Calculated properties

compound & case & theory & remark & direct MPE electron capture cross section at 300 K (initial charge -1) [cm²] \\
\hline
m-hafnium oxide & $\mathrm{C_{O}}$–$\mathrm{Si_{Hf}}$, O site surrounded by 4 Hf atoms averaging 2.20 Å away, m$_{tot}$(q = -1) = 1 μB, m$_{tot}$(q = -2) = 0 μB & r2SCAN + one-dimensional multiphonon theory with HSE06 coupling & one charge is never the lowest (negative U); such values missed their lab check badly, and real capture can be far faster & 5e-19 \\